Simulation summary

| compound | symmetry | system | functional | remark | result |
|---|---|---|---|---|---|
| Ag3Pt | Pm-3m | (100)-oriented surface, PtAg termination above 2 Ag | r2SCAN | - | work function 5.01 eV |
| Mg3TeSe2 | Cc | Sm on Mg's site, site 4a at 0.03 0.24 0.5 | r2SCAN+rVV10 with HSE06 band edges | further charges may be stable | E_ZPL (hole capture, initial charge 0) 2.66 eV; dFC (hole capture, initial charge state 0) 0.35 eV; average phonon energy ⟨ħω⟩ for hole trapping at a defect of charge 0 26 meV; lower bound on the electron–phonon coupling strength (Huang–Rhys S) for hole capture at defect charge 0 13.3; classical barrier ΔEb for non-radiative hole capture in the 0 charge state 3.85 eV; emission peak energy for radiative hole capture in charge state 0 2.31 eV |
| AlGa7Sb8 | F-43m | neutral gallium vacancy (VGa), site 4a at 0 0 0, Ga-rich | r2SCAN+rVV10 | - | unrelaxed defect formation energy 2.74 eV |
| CdY2Ge2 | P4/mbm | neutral cadmium vacancy (VCd), Cd-rich | r2SCAN | - | unrelaxed defect formation energy 1.27 eV |